Q: What does r2SCAN+rVV10 give for the reaction O-H* + SiH3Me → O-SiH2Me* + H2 (SiH3Me = methylsilane) on methyl-functionalized amorphous SiO2 (model of SiOCH) with 2.8 Si-CH3/nm² and 1.4 OH/nm² (1.45 nm² cell) (remark: one patch of a glass that a learned potential made; the slab may have a lower form)?
A: The Bader net atomic charge of the reacting O at the saddle point is -1.55 e and the Bader net atomic charge of the reacting Si at the saddle point is 2.90 e.